Calculated properties

A Co-for-Rh substitution in orthorhombic Ir2Rh [Immm] (on 1 of 9 sublattice sites) was studied in PBEsol+DMFT, where its maximum long-time d-shell magnetic moment in the paramagnetic phase equals 0.440 μ_B and its max. instantaneous d moment equals 1.546 μ_B.

Within PBEsol+DMFT, beta-CoSO4 (remark: not the ground state) is found to have a maximum long-time d-shell magnetic moment in the paramagnetic phase of 2.881 μ_B and a max. instantaneous d moment of 2.902 μ_B.

Within PBEsol+DMFT, the (110) surface of tetragonal CoPd3 [P4/mmm] (5.7 Å thick layer) is found to have a maximum long-time d-shell magnetic moment in the paramagnetic phase of 1.939 μ_B and a max. instantaneous d moment of 2.033 μ_B.

monoclinic Zr3TiMoC5 [Cm] was studied in PBEsol+DMFT, where its maximum long-time d-shell magnetic moment in the paramagnetic phase equals 0.129 μ_B and its max. instantaneous d moment equals 1.742 μ_B.

The (001) surface of Ni5SnAs2 [Immm] (16.7 Å film) was studied in PBEsol+DMFT, where its maximum long-time d-shell magnetic moment in the paramagnetic phase equals 0.072 μ_B, its max. instantaneous d moment equals 0.995 μ_B and its quasiparticle mass enhancement factor m*/m_b equals 1.359.

A Cd-for-Ga substitution in L12 Fe3Ga [Pm-3m] (on 1 of 8 sublattice sites) was studied in PBEsol+DMFT, where its maximum long-time d-shell magnetic moment in the paramagnetic phase equals 1.847 μ_B and its max. instantaneous d moment equals 2.358 μ_B.

Within PBEsol+DMFT, monoclinic V3SiGe5 [C2] is found to have a maximum long-time d-shell magnetic moment in the paramagnetic phase of 0.288 μ_B, a max. instantaneous d moment of 1.895 μ_B and a quasiparticle mass enhancement factor m*/m_b of 1.283.

Within PBEsol+DMFT, a Na-for-Sr substitution in tetragonal SrCuO2 (on 1 of 8 sublattice sites) is found to have a maximum long-time d-shell magnetic moment in the paramagnetic phase of 0.290 μ_B and a max. instantaneous d moment of 0.824 μ_B.

Within PBEsol+DMFT, tetragonal CrAl8 [I4/mmm] is found to have a maximum long-time d-shell magnetic moment in the paramagnetic phase of 2.613 μ_B and a max. instantaneous d moment of 3.097 μ_B.

Within PBEsol+DMFT, orthorhombic Ti2TaGe6 [C222] is found to have a maximum long-time d-shell magnetic moment in the paramagnetic phase of 0.089 μ_B, a max. instantaneous d moment of 1.631 μ_B and a quasiparticle mass enhancement factor m*/m_b of 1.083.

The (100) surface of monoclinic TiVN [P21/c] (10.0 Å thick layer) was studied in PBEsol+DMFT, where its maximum long-time d-shell magnetic moment in the paramagnetic phase equals 0.231 μ_B, its max. instantaneous d moment equals 1.828 μ_B and its quasiparticle mass enhancement factor m*/m_b equals 1.244.

The (100) surface of tetragonal Mn2ZrGe2 [I4/mmm] (5.6 Å thick layer) was studied in PBEsol+DMFT, where its maximum long-time d-shell magnetic moment in the paramagnetic phase equals 3.580 μ_B and its max. instantaneous d moment equals 3.712 μ_B.

Within PBEsol+DMFT, the (010) surface of orthorhombic Fe2Pt3Al [Cmmm] (5.8 Å thick layer) is found to have a maximum long-time d-shell magnetic moment in the paramagnetic phase of 2.890 μ_B and a max. instantaneous d moment of 3.011 μ_B.

Within PBEsol+DMFT, the (100) surface of orthorhombic Rh2Sb [Pnma] (5.7 Å thick layer) is found to have a maximum long-time d-shell magnetic moment in the paramagnetic phase of 0.143 μ_B, a max. instantaneous d moment of 1.249 μ_B and a quasiparticle mass enhancement factor m*/m_b of 1.211.

Within PBEsol+DMFT, a (010) film of PtNi2 (about 11 Å thick) is found to have a maximum long-time d-shell magnetic moment in the paramagnetic phase of 0.576 μ_B, a max. instantaneous d moment of 1.069 μ_B and a quasiparticle mass enhancement factor m*/m_b of 2.147.

Within PBEsol+DMFT, a (100)-oriented film of Zr2Ni2Sb (≈10-Å-thick layer with the outermost Ni substituted by Au, indices in the ordered crystal's lattice basis) is found to have a maximum long-time d-shell magnetic moment in the paramagnetic phase of 0.038 μ_B, a max. instantaneous d moment of 1.027 μ_B and a quasiparticle mass enhancement factor m*/m_b of 1.044.

Within PBEsol+DMFT, cubic Mn3Ge [Fm-3m] is found to have a maximum long-time d-shell magnetic moment in the paramagnetic phase of 2.964 μ_B and a max. instantaneous d moment of 3.254 μ_B.

Within PBEsol+DMFT, a (001) film of Ni2PtF8 (about 8 Å thick (on the ordered crystal's own axes), with Cl for the outermost F) is found to have a maximum long-time d-shell magnetic moment in the paramagnetic phase of 1.924 μ_B and a max. instantaneous d moment of 1.947 μ_B.

A (100)-oriented film of NiHfAs2 (≈10-Å-thick layer with the outermost As substituted by P, indices in the ordered crystal's lattice basis) was studied in PBEsol+DMFT, where its maximum long-time d-shell magnetic moment in the paramagnetic phase equals 0.106 μ_B, its max. instantaneous d moment equals 0.988 μ_B and its quasiparticle mass enhancement factor m*/m_b equals 1.128.

tetragonal TaRh2Al [I4/mmm] was studied in PBEsol+DMFT, where its maximum long-time d-shell magnetic moment in the paramagnetic phase equals 0.014 μ_B, its max. instantaneous d moment equals 1.215 μ_B and its quasiparticle mass enhancement factor m*/m_b equals 1.058.

monoclinic FeCoNi4 [Pm] was studied in PBEsol+DMFT, where its maximum long-time d-shell magnetic moment in the paramagnetic phase equals 2.380 μ_B and its max. instantaneous d moment equals 2.660 μ_B.

A Re-for-Ge substitution in cubic Mn2CoGe [F-43m] (on 1 of 8 sublattice sites) was studied in PBEsol+DMFT, where its maximum long-time d-shell magnetic moment in the paramagnetic phase equals 3.387 μ_B and its max. instantaneous d moment equals 3.575 μ_B.

A neutral Zr vacancy in In2MnZr2S6 [C2/m] (33-atom cell) was studied in PBEsol+DMFT (remark: not the ground state), where its maximum long-time d-shell magnetic moment in the paramagnetic phase equals 4.226 μ_B and its max. instantaneous d moment equals 4.327 μ_B.

Within PBEsol+DMFT, the neutral W vacancy in tetragonal WCr2PtN [P4/mmm] (40-atom simulation cell) is found to have a maximum long-time d-shell magnetic moment in the paramagnetic phase of 2.550 μ_B and a max. instantaneous d moment of 3.067 μ_B.